HfSiO4 [I41/amd], Fe on Hf's site, net spin 5 μB at charge -1 and 4 μB at charge -2; r²SCAN (remark: such values missed their lab check); relaxation energy (charge -1, from the geometry of charge -2): 0.81 eV; Huang Rhys factor (charge -1, from the geometry of charge -2): 14; effective phonon energy (charge -1, along the -1/-2 configuration coordinate): 47 meV; relaxation energy (charge -2, from the geometry of charge -1): 0.81 eV; Huang Rhys factor (charge -2, from the geometry of charge -1): 14; effective phonon energy (charge -2, along the -1/-2 configuration coordinate): 46 meV
aluminum nitride, Se_{N} center, M_tot = 0 μ_B at q = +1, M_tot = 1 μ_B at q = 0; HSE06 (remark: such values missed their lab check); relaxation energy (charge +1, from the geometry of charge 0): 1.36 eV; Huang Rhys factor (charge +1, from the geometry of charge 0): 26; effective phonon energy (charge +1, along the +1/0 configuration coordinate): 48 meV; effective phonon energy (charge 0, along the +1/0 configuration coordinate): 49 meV; emission width at 0 K (hole capture at charge 0): 0.66 eV